First-principles data

Task: estimate the LDA result for a sheet of ReSSe in R3m (1 layer) (remark: doubtful).
Answer: workfunction 4.4 eV

Task: estimate the GGA-PBEsol result for a (101) slab of tetragonal Ni1 Ru1 Si4 in No. 123 (9.5 Å slab).
Answer: workfunction 5.0 eV

Q: What does GGA-PBEsol give for a (10-10) film of Ru (about 7 Å thick, with Pt for the outermost Ru)?
A: The workfunction is 5.7 eV.

Task: estimate the GGA-PBE result for a (110) slab of orthorhombic Si1 Ti2 Zn1 in No. 47 (9.0 Å slab).
Answer: workfunction 4.5 eV

Q: What does r²SCAN give for a film, in (100) orientation, of manganese aluminum germanide (MnAlGe) (film thickness ~8 Å)?
A: The workfunction is 4.7 eV.

Task: estimate the LDA result for a (100) slab of D022 tantalum trialuminide (15.3 Å slab).
Answer: workfunction 4.5 eV
In the lab, TaAl3 (phase not stated) shows a work function of 3 eV (1500 K, approximate).

Q: What does r2SCAN+rVV10 give for a (001) slab of monoclinic Co1 Ir1 Si2 in No. 4 (13.9 Å slab)?
A: The workfunction is 4.7 eV.

Task: estimate the PBE+D3(BJ) result for an ultrathin sheet of monoclinic Mo1 Re1 S4 in No. 12 (2-layer slab).
Answer: workfunction 4.4 eV

Task: estimate the r2SCAN+rVV10 result for a (010) slab of orthorhombic Cd1 Mg1 O4 Zn2 in No. 38 (12.0 Å slab).
Answer: workfunction 5.5 eV

Task: estimate the r²SCAN result for a (001) slab of monoclinic Ge1 Si1 Ti1 in No. 15 (10.7 Å slab).
Answer: workfunction 3.9 eV

Task: estimate the GGA-PBE result for a (110) slab of monoclinic Al8 Ta1 Ti1 in No. 10 (10.2 Å slab).
Answer: workfunction 4.2 eV

Task: estimate the AM05 result for a (111) slab of bcc iron in No. 229 (7.2 Å slab).
Answer: workfunction 3.6 eV
Experiment gives the (111) surface of Fe (Im-3m) a work function of 4.81 eV (bcc, single crystal, (111) face, photoemission).